Calculated properties

When CaZr₂OsCu₂ [P-3m1] is calculated with r2SCAN meta-GGA, the ΔEf is -0.2 eV/atom.

We ran DFT (PBE) on CsInI₄ [P6₂22] and found that its ΔEf is -0.9 eV/atom.

We ran DFT (PBE) on Ti₂S [P4/nmm] and found that its ΔEf is -0.9 eV/atom.

When Cr2SiO4 [I-42m] is calculated with r2SCAN+U, the ΔEf is -2.3 eV/atom.

We ran r2SCAN+rVV10 on Cs2KCd3As3 [P63/mcm] and found that its ΔEf is -0.5 eV/atom.

When CaTiH3 [Pm-3m] is calculated with DFT (PBE), the ΔEf is -0.4 eV/atom.

When Ba₂Pt₃O₈ [R-3m] is calculated with DFT (PBE), the ΔEf is -1.3 eV/atom.

When LuPtSn [P-62m] is calculated with r2SCAN meta-GGA, the ΔEf is -1.1 eV/atom.

We ran r2SCAN meta-GGA on Cr₂NiP [I-4] and found that its ΔEf is -0.3 eV/atom.

We ran r2SCAN+U on TlCrCl₃ [C2/c] and found that its ΔEf is -1.3 eV/atom.

We ran DFT (PBE) on Na₂ZnGeO₄ [Pc] and found that its ΔEf is -1.7 eV/atom.

We ran r2SCAN+rVV10 on LiRh [P-6m2] and found that its ΔEf is -0.1 eV/atom.

When Ca₂CN [P-1] is calculated with r2SCAN meta-GGA, the ΔEf is -0.6 eV/atom.

When TiFeAs [P4/nmm] is calculated with DFT (PBEsol), the ΔEf is -0.7 eV/atom.

We ran r2SCAN meta-GGA on Rh₄PtGa₁₂ [Amm2] and found that its ΔEf is -0.5 eV/atom.

We ran r2SCAN meta-GGA on MnFe₂IrO₈ [Imm2] and found that its ΔEf is -1.4 eV/atom.

When NiFe3O6 [Pc] is calculated with r2SCAN+U, the ΔEf is -1.5 eV/atom.

We ran r2SCAN meta-GGA on FeCoIrAl [P4mm] and found that its ΔEf is -0.6 eV/atom.

When PbVO₃ [P4mm] is calculated with r2SCAN+rVV10, the ΔEf is -2.2 eV/atom.

We ran r2SCAN meta-GGA on MgZrN2 [I-42d] and found that its ΔEf is -1.4 eV/atom.

We ran r2SCAN meta-GGA on Ca₂Fe(CN)₆ [P-31m] and found that its ΔEf is -0.4 eV/atom.

When TiClF₃ [C2/m] is calculated with r2SCAN+rVV10, the ΔEf is -3.2 eV/atom.

We ran DFT (PBE) on Ta₃SiB₅ [Cmcm] and found that its ΔEf is -0.6 eV/atom.

When Cs₂CrTiCl₆ [C2/m] is calculated with r2SCAN+rVV10, the ΔEf is -2.0 eV/atom.

When ThIr₄B₄ [P4₂/n] is calculated with r2SCAN meta-GGA, the ΔEf is -0.6 eV/atom.

When YbNiSb [F-43m] is calculated with r2SCAN meta-GGA, the ΔEf is -0.8 eV/atom.

We ran HSEsol on In2IBr [Amm2] and found that its ΔEf is -0.6 eV/atom.

When S₃O₄Cl₆ [C2] is calculated with r2SCAN+D4, the ΔEf is -0.6 eV/atom.

We ran r2SCAN+D4 on (H₃O)Cl₅ [Pmn2₁] and found that its ΔEf is -0.6 eV/atom.

We ran HSEsol on FrCaBr₃ [Pm-3m] and found that its ΔEf is -2.1 eV/atom.

We ran r2SCAN+rVV10 on NaBiMn₂O₆ [R3] and found that its ΔEf is -1.9 eV/atom.

When La₄Fe₃O₁₂ [P-1] is calculated with r2SCAN+U, the ΔEf is -2.7 eV/atom.